[DFT-HSE06] Ga4Sb3P (P-43m): ΔH_mix relative to GaP (F-43m) and GaSb (F-43m) = 52.59 meV/atom
[DFT-HSE06] Ga₈Sb₇P (F-43m, cubic) (remark: doubtful: it includes the strain energy of another functional's geometry): ΔH_mix relative to GaP (F-43m) and GaSb (F-43m) = 34.74 meV/atom